1. B2 AlRu [Pm-3m]: r2SCAN formation energy -0.71 eV per atom [lab value: formation enthalpy = -120 kJ/mol]
2. cubic PbCs<sub>2</sub>GeI<sub>6</sub> [Fm-3m]: r2SCAN+rVV10 formation energy -1.03 eV per atom
3. monoclinic Sn<sub>3</sub>Se<sub>2</sub>S<sub>4</sub> [C2/m]: r2SCAN+rVV10 formation energy -0.49 eV per atom
4. triclinic RbB<sub>2</sub>F<sub>7</sub> [P1]: r2SCAN+rVV10 formation energy -3.17 eV per atom
5. cubic Laves phase Co<sub>2</sub>Lu: r2SCAN formation energy -0.20 eV per atom
6. CsBi2ClF6 [C2/m]: r2SCAN+rVV10 formation energy -2.57 eV per atom
7. trigonal BeThSiC<sub>2</sub> [P3m1]: vdW-DF-cx formation energy -0.26 eV per atom
8. tetragonal CuZr<sub>2</sub>H [I-4m2]: r2SCAN formation energy -0.27 eV per atom